[DFT (PBE)] In1 O4 Sc1 Zn1 [R3m, #160], (11-20) surface, 3.4 Å slab (remark: doubtful: it includes the strain energy of another functional's geometry): surface energy γ = 0.94 J m⁻²
[DFT (PBEsol)] Al2 Cu1 Mn1 [P4/mmm, #123], (110) surface, 4.0 Å slab: surface energy γ = 1.69 J m⁻²
[DFT (PBE)] elemental tantalum [Im-3m, #229], (110) surface, 11.6 Å slab: surface energy γ = 2.34 J m⁻²; vs expt.: Ta (Im-3m): mean surface energy 2.5 J/m² (at the melting point)
[DFT (PBE)] orthorhombic NiGe [Pnma], (010) surface, 3.5 Å film: surface energy γ = 1.17 J m⁻²